{"formula": "anatase TiO2 with 1 La for Ti and 1 Cl for O in 16 formula units", "case": "lowest arrangement found, stress-free, space group P1, the ideal anatase cell's axes a ≤ b", "xc": "r2SCAN+rVV10", "remark": "not checked against measurements; the cell is polar, so this may be a frozen ferroelectric's response; includes local shifts around the defects", "P_ionic from formal oxidation states [μC/cm2]": 11.6}
{"formula": "rutile TiO₂ supercell (8 formula units) containing 1 oxygen vacancy and 2 La substituting for Ti", "case": "lowest arrangement found, (110) film clamped to the lattice of SnO2, space group P1, the ideal rutile cell's axes a ≤ b", "xc": "DFT (LDA)", "remark": "not checked against measurements; the rutile cell is probably only metastable; the rutile cell is partly reconstructed; functionals disagree on how polar it is; for one orientation of the dopants; the film keeps a shear from its dopants' order; undoped rutile TiO2 comes out much too soft; includes local shifts around the defects", "P_ionic from formal oxidation states [μC/cm2]": 11.6}
{"formula": "perovskite SrZrO3 with 2 Na for Sr and 1 O vacancy in 8 formula units", "case": "lowest arrangement found, stress-free, space group Pm, pseudocubic axes a ≤ b ≤ c", "xc": "r2SCAN+rVV10", "remark": "not checked against measurements; the cell is polar, so this may be a frozen ferroelectric's response; includes local shifts around the defects", "P_ionic from formal oxidation states [μC/cm2]": 5.9}
{"formula": "16-formula-unit anatase TiO₂ cell containing 1 Dy_Ti and 1 F_O", "case": "lowest arrangement found, stress-free, space group P1, the ideal anatase cell's axes a ≤ b", "xc": "DFT (LDA)", "remark": "not checked against measurements; functionals give different space groups; the cell is polar, so this may be a frozen ferroelectric's response; includes local shifts around the defects", "P_ionic from formal oxidation states [μC/cm2]": 2.3}